When H₂O₂* → 2 OH* on CO-precovered Mo(110) (12.5 CO/nm²) (cell cross-section 1.12 nm^2) is calculated with optB88-vdW//rev-vdW-DF2 (remark: the same calculation in rev-vdW-DF2 missed its lab check on clean surfaces' barriers; any barrier to entering the layer is left out; no saddle was found on the path), the E_a,app along the proposed path (gas-phase reactant as reference) is -0.44 eV.